substitutional B at the C site near the interface between SiO₂ and the polar faces of 4H-SiC, 1.3 Å deep in 4H-SiC, interface 1, Si-face (0001) 4H-SiC/SiO₂ by r2SCAN (remark: one site in one model; shallow levels aren't counted) -> equilibrium defect charge at EF − EV = 0, referenced to the 4H-SiC valence band 0.00 e, stable charge state for EF at the 4H-SiC conduction band minimum -1 e